* InP (F-43m), As on In's site at the In core of the 90° Shockley partial, Burgers vector 1/6⟨112⟩, line along ⟨110⟩, glide plane (111), core structure: glide set, with the double-period reconstruction, one defect per 16.7 Å of line: r²SCAN distance from As to its nearest atom (in the bulk, charge +1) 2.47 Å, Löwdin charge of As (in the bulk, charge +1) 0.35 e, Hirshfeld moment of As (in the bulk, charge +1) 0.09 μB